Computed values

[r2SCAN+rVV10] NaSn2Bi2 (space group R-3m): theoretical density = 7.11 g/cm3, ΔE vs. competing phases = 49 meV/atom, cohesion energy = 2.74 eV per atom, total density of states (TDOS) at EF = 0.47 per eV per atom
[DD-RSH-CAM with spin-orbit coupling] zinc blende aluminum arsenide (space group F4̄3m, No. 216): theoretical smallest vertical gap relative to the band gap Eg, both from DD-RSH-CAM = 0.86 eV